| Crystal | System | Method | Remark | Result |
|---|---|---|---|---|
| a-In-Ga-O (cation ratio In:Ga = 3:1) | Ga atom (bonded to 4 O; 2.95 Å from the defect) at interstitial H (charge +1; as a hydroxyl; nearest metals Ga at 2.5 Å, In at 2.7 Å, Ga at 2.9 Å, Ga at 3.2 Å and In at 3.2 Å) | r2SCAN meta-GGA | not checked against measurements; a learned potential made the glass; without the cell's charged background, about 0.2 eV higher per unit of positive charge; with the core hole its sign may differ | initial-state chemical shift of the Ga 1s binding energy from its mean in the defect-free film -0.12 eV; change in the atom's initial-state Ga 1s binding energy on introducing the defect 0.12 eV |
| Ru(CH3NC(CH3)NCH2)(Me-amd) adsorbed on Ru(10-11) | Me-amd: N,N'-dimethylacetamidinate | RPBE//rev-vdW-DF2 | the same calculation in rev-vdW-DF2 missed its lab check | E_f (vs. Ru(s), CH₄(g), NH₃(g), H₂(g)) 10.66 eV |